{"formula": "Ag₂AsNi₂O₆", "sg": "C2/m", "xc": "r2SCAN", "mean atomic volume [Å3/atom]": 12}
{"formula": "S₂V", "sg": "P3", "xc": "r2SCAN+rVV10", "mean atomic volume [Å3/atom]": 18}
{"formula": "Mg₂NiO₃", "sg": "P4/mmm", "xc": "HSE06", "mean atomic volume [Å3/atom]": 9}
{"formula": "BiTa₁₄W₂", "sg": "I4/mmm", "case": "no spin", "xc": "r2SCAN+rVV10", "mean atomic volume [Å3/atom]": 18}
{"formula": "As₂O₇Sn", "sg": "P2₁2₁2₁", "xc": "r2SCAN", "mean atomic volume [Å3/atom]": 15}
{"formula": "HfSbSc", "sg": "P4/nmm", "xc": "r2SCAN", "mean atomic volume [Å3/atom]": 23}
{"formula": "Tl12Si5O16", "sg": "I23", "xc": "r2SCAN", "mean atomic volume [Å3/atom]": 20}
{"formula": "AuBr₂₄Cl₁₂Sr₁₂Tl₁₁", "sg": "Imm2", "xc": "r2SCAN+rVV10", "mean atomic volume [Å3/atom]": 33}
{"formula": "Ga₂Y₃", "sg": "P4/mbm", "xc": "r2SCAN", "mean atomic volume [Å3/atom]": 25}
{"formula": "Sn2As", "sg": "R-3m", "xc": "rev-vdW-DF2", "mean atomic volume [Å3/atom]": 26}
{"formula": "ZrIr2Pd2", "sg": "Cmmm", "xc": "r2SCAN", "mean atomic volume [Å3/atom]": 16}
{"formula": "Fe₆HgMn", "sg": "P4/nmm", "xc": "r2SCAN", "mean atomic volume [Å3/atom]": 13}